First-principles data

r²SCAN+rVV10 predicts that amorphous Hf41Zr35Si24 oxide (remark: a learned potential made the glass) has a mass density ρ_m of 6.335 g/cc, a Young's modulus of elasticity of 124 GPa, an average number of nearest neighbors per cation of 5.80, an average bond length of 2.037 Å and an energy of formation from the elements of -3.50 eV per atom.
r²SCAN+rVV10 predicts that amorphous S-Sb-Ge (33 at.% Sb and 31 at.% Ge, balance S) (remark: a learned potential made the glass) has a mass density ρ_m of 4.599 g/cc, a Young's modulus of elasticity of 33.1 GPa, a ⟨CN⟩ of 3.00, an average bond length of 2.534 Å and an energy of formation from the elements of -0.0672 eV per atom.
r²SCAN+rVV10 gives a-Si-Y-O-N (cation ratio Si:Y = 79:21, N/(N+O) = 0.62) (remark: a learned potential made the glass) a mass density ρ_m of 3.481 g/cc, a Young's modulus of elasticity of 163 GPa, an average number of nearest neighbors per cation of 4.44, an average bond length of 1.901 Å and an energy of formation from the elements of -1.93 eV per atom.
DFT-r2SCAN gives amorphous Co-B-Si (15 at.% B and 5 at.% Si, balance Co) (remark: a learned potential made the glass) a mass density ρ_m of 8.283 g/cc, a ⟨CN⟩ of 12.2, an average bond length of 2.421 Å and an energy of formation from the elements of 0.0135 eV per atom.
r²SCAN+rVV10 predicts that amorphous Te-S-Ge-Sb (22 at.% S, 20 at.% Ge and 12 at.% Sb, balance Te) (remark: a learned potential made the glass) has a mass density ρ_m of 4.866 g/cc, a Young's modulus of elasticity of 20.0 GPa, a ⟨CN⟩ of 2.57, an average bond length of 2.588 Å and an energy of formation from the elements of -0.0588 eV per atom.
r²SCAN+rVV10 gives amorphous Si-P-B-O (cation ratio Si:P:B = 69:16:15) (remark: a learned potential made the glass) a mass density ρ_m of 2.191 g/cc, a Young's modulus of elasticity of 56.1 GPa, an average number of nearest neighbors per cation of 3.87, an average bond length of 1.579 Å and an energy of formation from the elements of -2.78 eV per atom.
r²SCAN+rVV10 gives amorphous Ge50Ag17S21Se12 (remark: a learned potential made the glass) a mass density ρ_m of 5.300 g/cc, a Young's modulus of elasticity of 48.3 GPa, a ⟨CN⟩ of 4.15, an average bond length of 2.563 Å and an energy of formation from the elements of -0.00583 eV per atom.
r²SCAN+rVV10 predicts that amorphous Sb-Te-Se (34 at.% Te and 30 at.% Se, balance Sb) (remark: a learned potential made the glass) has a mass density ρ_m of 5.588 g/cc, a Young's modulus of elasticity of 19.7 GPa, a ⟨CN⟩ of 2.60, an average bond length of 2.779 Å and an energy of formation from the elements of -0.0799 eV per atom.
r²SCAN+rVV10 gives amorphous Sb23Ge15S62 (remark: a learned potential made the glass) a mass density ρ_m of 3.504 g/cc, a Young's modulus of elasticity of 17.8 GPa, a ⟨CN⟩ of 2.55, an average bond length of 2.381 Å and an energy of formation from the elements of -0.245 eV per atom.
DFT-r2SCAN predicts that amorphous Fe-B-Hf (12 at.% B and 8 at.% Hf, balance Fe) (remark: a learned potential made the glass) has a mass density ρ_m of 8.411 g/cc, a ⟨CN⟩ of 12.2, an average bond length of 2.559 Å and an energy of formation from the elements of 0.0458 eV per atom.
a learned potential predicts that amorphous Ge-Te-As-Se (32.8 at.% Te, 27 at.% As and 7.2 at.% Se, balance Ge) has a ρ_mass of 5.042 g/cc, an atomic density of 33.10 atoms/nm³ and a ⟨r⟩ of 2.993.
DFT-r2SCAN gives amorphous Fe-Si-Zr-Ta (13 at.% Si, 7 at.% Zr and 6 at.% Ta, balance Fe) (remark: a learned potential made the glass) a mass density ρ_m of 7.936 g/cc, a ⟨CN⟩ of 12.4, an average bond length of 2.644 Å and an energy of formation from the elements of -0.0425 eV per atom.
r²SCAN+rVV10 predicts that amorphous La33.9Mg5.1Sr3.4O54.2N3.5 (remark: a learned potential made the glass) has a mass density ρ_m of 5.821 g/cc, a Young's modulus of elasticity of 74.7 GPa, an average number of nearest neighbors per cation of 5.79, an average bond length of 2.413 Å and an energy of formation from the elements of -3.34 eV per atom.
a learned potential gives amorphous Te-As-Se-Sb (27 at.% As, 12.1 at.% Se and 6 at.% Sb, balance Te) a ρ_mass of 5.396 g/cc, an atomic density of 30.32 atoms/nm³ and a ⟨r⟩ of 2.533.
r²SCAN+rVV10 predicts that amorphous La-Hf-O (cation ratio La:Hf = 63:37) (remark: a learned potential made the glass) has a mass density ρ_m of 7.281 g/cc, a Young's modulus of elasticity of 94.0 GPa, an average number of nearest neighbors per cation of 6.50, an average bond length of 2.346 Å and an energy of formation from the elements of -3.74 eV per atom.
r²SCAN+rVV10 gives amorphous Ta-Zr-Sc-O (cation ratio Ta:Zr:Sc = 68:22:10) (remark: a learned potential made the glass) a mass density ρ_m of 6.977 g/cc, a Young's modulus of elasticity of 100 GPa, an average number of nearest neighbors per cation of 5.86, an average bond length of 2.018 Å and an energy of formation from the elements of -3.21 eV per atom.